* (100)-oriented BiCa2MgSb surface (Cmc21, no. 36), film thickness 9.4 Å: TASK E_vac − E_CBM 2.05 eV
* (11-20)-oriented Co2P2Ti surface (P-3m1, no. 164), film thickness 5.4 Å: PBEsol+DMFT maximum long-time d-shell magnetic moment in the paramagnetic phase 0.383 μB, largest equal-time local magnetic moment of any d shell 1.635 μB, QP mass enhancement 1.457